## CaZn2N2 (space group No. 164)
r2SCAN+rVV10 results
net magnetic moment μ: 0.0 μB/atom

## NaNiBe12 (space group No. 226)
r2SCAN+rVV10 results
net magnetic moment μ: 0.0 μB/atom

## GdBi2O4Cl (space group No. 123)
DFT (PBE) results
net magnetic moment μ: 0.0 μB/atom

## NbTeCl3 (space group P-1)
r2SCAN+rVV10 results
net magnetic moment μ: 0.0 μB/atom

## Na2Ni2TiO5 (space group Pm)
r2SCAN+U results
remark: the magnetic order is undecided
net magnetic moment μ: 0.0 μB/atom

## AgBiSe2 (space group No. 164)
HSEsol results
net magnetic moment μ: 0.0 μB/atom

## Cs2NbClF6 (space group No. 42)
r2SCAN+rVV10 results
net magnetic moment μ: 0.0 μB/atom

## Li5AlO4 (space group No. 115)
DFT (r2SCAN) results
net magnetic moment μ: 0.0 μB/atom

## NiOsP (space group No. 62)
DFT (r2SCAN) results
net magnetic moment μ: 0.0 μB/atom

## NH4SF3 (space group No. 2)
r2SCAN+D4 results
net magnetic moment μ: 0.0 μB/atom

## Zr6Al7B16 (space group P-3m1)
DFT (r2SCAN) results
net magnetic moment μ: 0.0 μB/atom

## Lu3Pt2 (space group No. 148)
DFT (r2SCAN) results
net magnetic moment μ: 0.0 μB/atom